Simulation summary

- rutile molybdenum(IV) oxide, (100)-oriented surface, film thickness 11.5 Å: PBEsol ⟨d$_{NN}$⟩ 1.939 Å, separation of the film's two opposite outermost atomic planes 11.21 Å, minimum interatomic distance 1.866 Å
- CrTiZrN3 (Imm2), (010) surface, 8.8 Å film: PBE ⟨d$_{NN}$⟩ 2.089 Å, separation of the film's two opposite outermost atomic planes 6.749 Å, minimum interatomic distance 2.022 Å
- ordered Pb$_2$Si$_{0.5}$Ge$_{0.5}$ (P4/mmm, #123), (101)-oriented surface, film thickness 8.3 Å: PBE ⟨d$_{NN}$⟩ 2.998 Å, separation of the film's two opposite outermost atomic planes 5.931 Å, minimum interatomic distance 2.922 Å
- MnP-type PdGe (Pnma), (010) surface, 5.4 Å film: PBEsol ⟨d$_{NN}$⟩ 2.454 Å, separation of the film's two opposite outermost atomic planes 3.401 Å, minimum interatomic distance 2.450 Å
- 1T-hafnium(IV) sulfide (P-3m1, #164), freestanding sheet, 1-layer: r2SCAN+D3(BJ) ⟨d$_{NN}$⟩ 2.537 Å, thickness d from the bottommost to the topmost atom 2.867 Å, a-axis lattice constant 3.626 Å
- ordered Ga$_{0.5}$Al$_{0.5}$N (P3m1, #156), (11-20)-oriented surface, film thickness 6.3 Å: PBEsol ⟨d$_{NN}$⟩ 1.844 Å, separation of the film's two opposite outermost atomic planes 4.827 Å, minimum interatomic distance 1.797 Å
- C14 Os$_2$Hf, (10-10)-oriented surface, film thickness 13.5 Å: PBE ⟨d$_{NN}$⟩ 2.660 Å, separation of the film's two opposite outermost atomic planes 12.10 Å, minimum interatomic distance 2.401 Å
- ordered Na$_{0.5}$Li$_{0.5}$C (Imm2, #44), (100)-oriented surface, film thickness 4.1 Å: PBE ⟨d$_{NN}$⟩ 1.805 Å, separation of the film's two opposite outermost atomic planes 2.513 Å, minimum interatomic distance 1.262 Å
- ordered W$_{0.5}$Mo$_{0.5}$N (P-3m1, #164), (10-10)-oriented surface, film thickness 9.8 Å: PBEsol ⟨d$_{NN}$⟩ 2.109 Å, separation of the film's two opposite outermost atomic planes 8.611 Å, minimum interatomic distance 2.082 Å
- Sr2Cu6P5 (I4/mmm), (101) surface, 4.1 Å film: PBE ⟨d$_{NN}$⟩ 2.386 Å, separation of the film's two opposite outermost atomic planes 3.435 Å, minimum interatomic distance 2.256 Å
- epsilon-dititanium nitride (P4$_2$/mnm, #136), (100)-oriented surface, film thickness 7.4 Å: PBE ⟨d$_{NN}$⟩ 2.045 Å, separation of the film's two opposite outermost atomic planes 6.348 Å, minimum interatomic distance 1.976 Å
- ordered Hf$_{0.5}$Zr$_{0.5}$Ge (Pmmn, #59), (100)-oriented surface, film thickness 7.9 Å: PBE ⟨d$_{NN}$⟩ 2.728 Å, separation of the film's two opposite outermost atomic planes 6.250 Å, minimum interatomic distance 2.698 Å